## pyrochlore Bi₂Sn₂O₇
PBE+D3 results
average electron effective mass: 0.40 mₑ

## monoclinic Al₂B₃N₃P₂ (Cm), external pressure of 5 GPa
r2SCAN results
average electron effective mass: 0.46 mₑ

## tetragonal SnSi₉ (I4̄m2)
PBE results
remark: doubtful: the gap is so narrow that the bands may be inverted
average electron effective mass: 0.29 mₑ

## GeC (F-43m), on the lattice of SiC
LDA results
average electron effective mass: 0.32 mₑ

## B₂PN, two-dimensional structure, +0.8% uniaxial strain along the shortest lattice vector
LAK results
remark: doubtful: the differences between the cells may be largely numerical noise or rounding
average electron effective mass: 0.60 mₑ

## orthorhombic ZrGe₂SiO₈ (Pmmm)
PBE results
average electron effective mass: 0.34 mₑ

## hexagonal Cs₂Zn₃N₂Se (P6/mmm)
PBE results
average electron effective mass: 0.23 mₑ

## rhombohedral Ga₄Cl₇ (R3̄m), external pressure of 4 GPa
PBEsol results
average electron effective mass: 0.48 mₑ

## trigonal W₃MoSSe₇ (P3m1), +2% (0001) biaxial strain
r2SCAN+rVV10 results
average electron effective mass: 0.45 mₑ

## orthorhombic Zr₂SiGeO₈ (Pmmm), -1.5% (010) biaxial strain
r2SCAN results
average electron effective mass: 0.56 mₑ

## rhombohedral In₃ScO₆ (R3), at the lattice parameters of In₃AlO₆
PBE results
average electron effective mass: 0.29 mₑ

## rhombohedral RbZn₂BO₃F₂ (R32)
SCAN results
average electron effective mass: 0.52 mₑ

## rhombohedral Y₂InAl₂N₅ (R3m), at the lattice parameters of Sc₂InAl₂N₅
PBEsol results
average electron effective mass: 0.33 mₑ

## trigonal Ga₃Al₅As₈ (P3m1), -1.2% (112̄0) biaxial strain
LDA results
average electron effective mass: 0.13 mₑ

## rock-salt NaBr (Fm-3m)
PBEsol results
average electron effective mass: 0.31 mₑ

## monoclinic GeSiO₄ (P2₁), at the lattice parameters of SnSiO₄
PBE results
average electron effective mass: 0.64 mₑ

## ScBi2FeO6 (R3)
RPBE results
remark: doubtful
average electron effective mass: 3.59 mₑ

## In5GaP6 (P3m1)
SCAN results
average electron effective mass: 0.10 mₑ

## hexagonal Cs₂CO₃ (P6₃/mcm), at the lattice parameters of Tl₂CO₃
PBEsol results
average electron effective mass: 0.52 mₑ

## orthorhombic HfTi₂SiO₈ (Pmmm), external pressure of 2.5 GPa
PBE results
average electron effective mass: 0.88 mₑ

## trigonal Ga₃AlIn₂N₆ (P31m)
r2SCAN results
average electron effective mass: 0.16 mₑ

## cubic ZrPtGe (F4̄3m)
PW91 results
average electron effective mass: 1.14 mₑ

## Mo4S5Se3 (Cm), -3.6% biaxial strain in the (100) plane, other dimensions held
vdW-DF2 results
remark: doubtful
average electron effective mass: 0.66 mₑ

## K2SnBr6 (P4/mnc)
PBE+D3(BJ) results
average electron effective mass: 0.45 mₑ

## cubic HfPtSi (F4̄3m)
PBE results
average electron effective mass: 1.03 mₑ

## MoWS4, sheet, +4.5% uniaxial strain in its plane, at right angles to a shortest lattice vector
PW91 results
average electron effective mass: 0.36 mₑ

## Rb5PBr2 (P4/mmm)
PBEsol+D3(BJ) results
average electron effective mass: 0.24 mₑ

## monoclinic HfTi₃O₈ (C2/m), under uniaxial strain of -3% in the [010] direction
PBEsol results
remark: doubtful
average electron effective mass: 0.75 mₑ

## hexagonal Na₂Be₂AsSb (P6̄m2)
LDA results
average electron effective mass: 0.44 mₑ

## trigonal TiO₂ (P3₁21), under uniaxial strain of -0.5% in the [112̄0] direction
PBE results
average electron effective mass: 1.19 mₑ
measured: unstrained TiO2 (anatase, I41/amd): electron mass 1 m_e (smallest effective mass, slightly oxygen-deficient)

## monoclinic YSc₄In₂N₇ (Cm), under uniaxial strain of +2.4% in the [010] direction
PBEsol results
average electron effective mass: 0.38 mₑ

## orthorhombic HgZn₃S₂Se₂ (Amm2)
PBEsol results
average electron effective mass: 0.08 mₑ